Formula	Symmetry	System	Method	Theoretical E_gap (HOMO-LUMO) [eV]
ST12 Ge	-	Ag_Ge defect (site 1 of 2), substituted fraction x = 1/48	DFT-r2SCAN	0.000
SbTe	#164	Co_Sb defect (site 1 of 3), substituted fraction x = 1/18	rev-vdW-DF2	0.000